HSE06 hybrid DFT run on HfZrO4 (Pc, No. 7), vacancy on the O sublattice complexed with a La dopant on a Hf site, polar orthorhombic phase, Hf and Zr in alternate (001) planes, charge -2, spin 1/2, on the O site with 2 Hf and 1 Zr at a mean 2.11 Å, about C1 symmetry, nucleus: O with 2 Hf at 2.06 to 2.16 Å and 1 Zr at 2.12 Å, 4.78 Å from the atom with the most spin finished: ¹⁷O hyperfine coupling (Axx + Ayy + Azz)/3 = -7.93 MHz, electron–nuclear dipolar coupling constant T for ¹⁷O (A∥ = A_iso + 2T) = -2.04 MHz, electric quadrupole interaction constant eQV_zz/h of O-17 = 1.20 MHz, η_EFG = 0.63, Voronoi spin population of the atom = 0.024 electrons, PAW-sphere s spin population of the atom = 0.001 electrons
RPBE//rev-vdW-DF2 run on surface reaction CCHCHCHC_ads → CHCHC_ads + CHC_ads over Ir(100) (remark: not checked against measurements) finished: reaction energy at infinite separation of the adsorbed species = -0.06 eV
RPBE//rev-vdW-DF2 run on reaction Ta(N(CH3)2)5* → Ta(N(CH3)2)4* + N(CH3)2* on N-terminated ε-TaN(10-11) (remark: the top lies below the separated reactants or products) finished: transition-state energy relative to the gas-phase reactant = 0.59 eV
ωB97M-V//ωB97X-D3(BJ) run on the gas-phase protolysis RhF6 + CH3SH → Rh(CH3S)F5 + HF (remark: this method missed its lab check on transition metals' reaction enthalpies; spin-contaminated; a ground state's spin is unsure; a species has a lower, rearranged form) finished: molar reaction enthalpy ΔrH at T = 298 K = -242.1 kJ/mol, reaction Gibbs energy ΔrG at 100 °C and 1 bar = -242.3 kJ/mol, reaction Gibbs energy ΔrG at 200 °C and 1 bar = -242.2 kJ/mol, reaction Gibbs energy ΔrG at 300 °C and 1 bar = -242.2 kJ/mol, reaction Gibbs energy ΔrG at 400 °C and 1 bar = -242.3 kJ/mol